When the band of the O-C stretch of CH3 bonded to O (one mode per cell) at the reacting site after the step O-H* + SiMe3(OMe) → O-SiMe2(OMe)* + CH4 on α-cristobalite SiO2(101) with 4.9 single silanols per nm² (1.6 nm² cell) is calculated with r²SCAN+rVV10 (remark: the product may have lower forms), the mean length of the stretching bonds is 1.436 Å and the Cartesian force constant between the bond's two atoms (along the bond) is 19.5 eV/Å².